Calculated properties

At the r2SCAN level, a HfNi/Al2O3 stack (remark: a learned potential made the glass; this method failed a lab check: effective work function on HfO₂) shows a Φm,eff of 3.805 eV.
According to r2SCAN, a crystalline Ti3ZrC4/ZrO2 stack, interfacial oxygen 2 nm⁻² (remark: a learned potential made the glass; this method failed its lab check) has a Φm,eff of 3.602 eV.
At the r2SCAN level, a Sb3Ta/Al2O3 stack (remark: a learned potential made the glass; this method failed a lab check: effective work function on HfO₂) shows a Φm,eff of 4.715 eV.
According to r2SCAN, a crystalline W3Zn/HfSiO4 stack, interfacial oxygen 2 nm⁻² (remark: a learned potential made the glass; this method failed its lab check) has a Φm,eff of 4.381 eV.
At the r2SCAN level, IrRe on amorphous Al2O3 (remark: a learned potential made the glass; this method failed a lab check: effective work function on HfO₂) shows a Φm,eff of 4.771 eV.
According to r2SCAN, a crystalline Ni3Rh/ZrO2 stack, interfacial oxygen 4.5 nm⁻² (remark: a learned potential made the glass; this method failed its lab check) has a Φm,eff of 5.274 eV.
According to r2SCAN, a Mo3Nb/HfO2 stack (remark: a learned potential made the glass; this method failed a lab check: effective work function on HfO₂) has a Φm,eff of 3.851 eV.
According to r2SCAN, a W3Al/SiO2 stack (remark: a learned potential made the glass) has a Φm,eff of 4.249 eV and a Φm of the separated electrode of 4.235 eV.